Within ωB97M-V//ωB97X-D3(BJ), RhH(CO)<sub>4</sub> + PH<sub>3</sub> → Rh(PH<sub>2</sub>)(CO)<sub>4</sub> + H<sub>2</sub> (gas-phase protonolysis) (remark: this method missed its lab check on transition metals' reaction enthalpies) is found to have a ΔH of reaction at 298 K of 9.4 kJ mol⁻¹, a free enthalpy of reaction Δ<sub>r</sub>G at 100 °C and 1 bar of 18.4 kJ mol⁻¹, a free enthalpy of reaction Δ<sub>r</sub>G at 200 °C and 1 bar of 20.7 kJ mol⁻¹, a free enthalpy of reaction Δ<sub>r</sub>G at 300 °C and 1 bar of 22.6 kJ mol⁻¹ and a free enthalpy of reaction Δ<sub>r</sub>G at 400 °C and 1 bar of 24.4 kJ mol⁻¹.